Simulation summary

Cu9Ni (P-6m2, no. 187), -2% uniaxial strain parallel to [11-20] / PBEsol / a 2.507 Å / lattice constant c 20.77 Å / crystal density 9.399 g/cm^3 / mean distance to the closest neighbouring atom 2.454 Å / shortest Ni–X distance (X in the first shell) 2.454 Å / distance from nickel to the furthest atom in its first coordination sphere 2.507 Å
Se5S (P1, no. 1), +1% uniaxial strain parallel to [001] / GW (G₀W₀@PBE) / calculated minimum vertical band gap 1.990 eV
SiWO5 (I4mm) / r2SCAN / formation enthalpy -2.34 eV per atom
SnGe2Se2Te (Immm, no. 71) / PBEsol / formation enthalpy -0.22 eV per atom